{"formula": "monoclinic zirconia", "sg": "P21/c", "case": "La-N pair (La_{Zr}–N_{O}), charge +3, spin 1/2, on the O site with 3 Zr at a mean 2.09 Å, about C1 symmetry, nucleus: Zr with 7 O at 2.04 to 2.31 Å, 3.08 Å from the atom with the most spin", "xc": "PBEsol on HSE06 geometries", "remark": "the isotropic part is numerically unsure by about 3 MHz; the isotropic part lacks core polarization", "⁹¹Zr isotropic hyperfine coupling constant [MHz]": -18.2}
{"formula": "HfZrO4", "sg": "Pc", "case": "Al on Zr's site next to F on O's site, polar orthorhombic phase, Hf and Zr in alternate (001) planes, charge +1, spin 1/2, on the O site with 2 Hf and 1 Zr at a mean 2.11 Å, about C1 symmetry, nucleus: Zr with 7 O at 2.08 to 2.26 Å, 3.6 Å from the atom with the most spin", "xc": "HSE", "remark": "a lower, rearranged state exists; the isotropic part is numerically unsure by about 3 MHz; the isotropic part lacks core polarization", "⁹¹Zr isotropic hyperfine coupling constant [MHz]": 5.06}